SrZnBiH [P3m1], neutral Sr vacancy, 36-atom cell, from the pure elements | WC (remark: doubtful: it includes the strain energy of another functional's geometry) | formation energy E_f 3.98 eV
MgCd₅ZnTe₇ [No. 160], neutral tellurium-site vacancy (site 7 of 7), 42-atom supercell, referenced to the pure elements | optPBE-vdW (remark: doubtful: it includes the strain energy of another functional's geometry) | formation energy E_f 2.01 eV
B₆PAs₃Sb₂ [No. 156], neutral oxygen interstitial defect, 48-atom supercell, referenced to the pure elements | DFT (LDA) (remark: doubtful: it includes the strain energy of another functional's geometry) | formation energy E_f -2.51 eV
Hf₃FePt₁₂ [No. 123], neutral iron on the hafnium site (site 1 of 2), 32-atom supercell, referenced to the pure elements | DFT (PBEsol) | formation energy E_f 3.80 eV
Pd₂AuZn₃ [No. 123], neutral palladium on the gold site, 24-atom supercell, referenced to the pure elements | DFT (r2SCAN) | formation energy E_f -0.76 eV
MgLaAgSi2 [I-4m2], neutral Ag vacancy, 25-atom cell, from the pure elements | optB88-vdW (remark: doubtful: it includes the strain energy of another functional's geometry) | formation energy E_f 1.06 eV
NaICl2 [R-3m], neutral I-on-Na antisite, 28-atom cell, from the pure elements | DFT (PBEsol) | formation energy E_f 4.38 eV
Rh₅Sn [No. 65], neutral rhodium-site vacancy (site 1 of 3), 36-site supercell, μ_Rh at the Rh-rich limit | r2SCAN+D3(BJ)-ATM | formation energy E_f 1.15 eV
Zr₅Sb₃S [No. 162], neutral zirconium-site vacancy (17-fold site), 54-atom supercell, referenced to the pure elements | MACE-MPA-0 (machine-learned potential) | formation energy E_f 1.36 eV
Zr5AlSn3 [P63/mcm], neutral Zr vacancy (7-fold site), 36-atom cell, from the pure elements | hybrid DFT (HSE06) (remark: doubtful: it includes the strain energy of another functional's geometry) | formation energy E_f 2.66 eV
Cs2Sr2PAs [P4mm], neutral Cs vacancy (next to 1 P), 24-atom cell, from the pure elements | r2SCAN+rVV10 (remark: doubtful: it includes the strain energy of another functional's geometry) | formation energy E_f 2.28 eV
K₃Au₃As₂ [No. 166], neutral potassium-site vacancy (14-fold site), 32-atom supercell, referenced to the pure elements | DFT (r2SCAN) | formation energy E_f 2.08 eV
LiH3O2 [C2/m], neutral O vacancy (4-fold site), 48-atom cell, from the pure elements | SevenNet-0+D3(BJ) (machine-learned potential) | formation energy E_f 4.25 eV
ordered Hg₀.₂Zn₀.₈S [No. 82], neutral hydrogen interstitial defect, 30-atom supercell, referenced to the pure elements | TM (remark: doubtful: it includes the strain energy of another functional's geometry) | formation energy E_f 1.81 eV
Mg₂AlBiO₆ [No. 146], neutral magnesium-site vacancy (site 2 of 2), 40-atom supercell, referenced to the pure elements | r2SCAN+rVV10 | formation energy E_f 9.50 eV
Pb₂CdSe₂Te [No. 71], neutral tellurium-site vacancy, 30-atom supercell, referenced to the pure elements | DFT (LDA) (remark: doubtful: it includes the strain energy of another functional's geometry) | formation energy E_f 2.28 eV